Calculated properties

Within GGA-PBE, the zirconium cobalt boride Zr2Co21B6 (Fm-3m, #225) is found to have a lattice constant a of 10.58 Å, a density of 8.330 g/cm³ and a mean distance to the nearest neighbour of 2.133 Å. Measurements on it find a = 10.597 Å (Cr23C6 type (tau)).
ordered ZrSe0.5Te1.5 (Pm, #6) was studied in PBE+D3(BJ), where its volume equals 28 Å³ per atom.
Nb6CN2 (P-3m1, #164) (-2% (0001) biaxial strain) was studied in MACE-MPA-0 (machine-learned potential), where its volume equals 14 Å³ per atom.
L11 NiCu was studied in GGA-PBE, where its mean Fermi velocity equals 3.331 10⁵ m/s.
WMo3O12 (Pm) (+2.4% biaxial strain in the (001) plane) was studied in rVV10, where its longest distance from Mo to its first shell of neighbours equals 2.262 Å and its strain normal to the (001) plane equals -3.361 %.
W3ZrSi5 (Cm) was studied in TPSS, where its density of states within about 0.2 eV of the Fermi level equals 0.387 states/eV per atom.
ordered WS0.25Se1.75 (Cm, #8) (uniaxial strain ∥ [100]: -1.5%) was studied in PBE+D3(BJ), where its energy relative to the unstrained cell equals 1.051 meV/atom and its uniaxial stress, positive in tension equals -1.110 GPa.
ordered AlAs0.5Sb0.5 (P3m1, #156) (-1% (0001) biaxial strain) was studied in r²SCAN (remark: without LO-TO splitting), where its top optical phonon equals 379 cm⁻¹.